HSE06 ΔSCF on r2SCAN geometries gives platinum at the gallium position in IGZO (P2/m) (Ga and Zn ordered in rows, charge -1, atom: Zn with 5 O at 1.89 to 2.45 Å, 3.7 Å from the defect) (remark: such values missed their lab check, which had only other elements) a Zn 2p XPS chemical shift relative to the defect-free host of -0.63 eV.